Simulation summary

Task: estimate the HISS result for 1T-SiTe2 [P-3m1] (-2.4% uniaxial strain along [1-100]) (remark: doubtful: the k-mesh, or the interpolation on it, may be too coarse).
Answer: electronic density of states near the Fermi level (within about 0.2 eV) 0.291 states/eV per atom and mean Fermi velocity ⟨vF⟩ 5.344 10⁵ m/s

Q: What does v2-sregTM give for Ca2MgNi4Al3 [P-4m2]?
A: The electronic density of states near the Fermi level (within about 0.2 eV) is 0.585 states/eV per atom.

Q: What does r2SCAN meta-GGA give for InAl4N2P3 [I-4m2] (on the lattice of GaAl4N2P3)?
A: The electronic density of states near the Fermi level (within about 0.2 eV) is 0.067 states/eV per atom.

Q: What does MS-B86bl give for CaRuC [#129]?
A: The electronic density of states near the Fermi level (within about 0.2 eV) is 0.427 states/eV per atom.